In experiments on B4C (R-3m), the bulk modulus is 247 GPa. B4C [Cm] was studied in rev-vdW-DF2, where its bulk modulus equals 239 GPa. Within rev-vdW-DF2, orthorhombic BeSiN2 [Pna21] is found to have a calculated least direct gap of 5.29 eV. Within HSEsol, orthorhombic LuFeO3 is found to have a formation energy of -2.80 eV/atom. Within HSE06+D3, Ti2AlN MAX phase is found to have a volume of 12.3 Å³/atom. When CrPt3 (Pm-3m) is measured, the ordered moment is 2.22 μB (for Cr, 300 K, ordered alloy) and the ordered moment is 0.27 μB (Cu3Au (L1_2) type, for Pt, 298 K, antiparallel to Cr moment, neutron diffraction). Within RPBE, L12 CrPt3 is found to have a spin moment of Cr of 2.84 μB and a spin moment of Pt of 0.07 μB. beta-Ti3Au was studied in r2SCAN meta-GGA, where its spin moment of Ti equals 0.28 μB. Pb2O3 [P21/c, no. 14] was studied in LAK, where its calculated least direct gap equals 1.55 eV. Heusler Ni2HfAl [Fm-3m, no. 225] was studied in vdW-DF2, where its magnetic moment equals 0.00 μB/atom. When TiF3 (R-3c) is measured, a = 5.426, c = 13.634 Å (VF3 type). rhombohedral TiF3 was studied in r2SCAN+D3, where its lattice constant a equals 5.118 Å and its lattice constant c equals 13.951 Å. In the lab, KO2 (I4/mmm) shows a = 4.033, c = 6.699 Å (tetragonal CaC2 type, 298 K). CaC2-type KO2 was studied in vdW-DF-cx, where its lattice constant a equals 3.879 Å and its lattice constant c equals 6.685 Å. Within DFT (PBEsol), Ba2CuTeO6 [C2/m, no. 12] (remark: in its own antiferromagnetic order) is found to have a magnetic moment of 0.00 μB/atom. BaNiF4 [Cmc21, no. 36] was studied in r2SCAN0, where its calculated band gap equals 8.23 eV.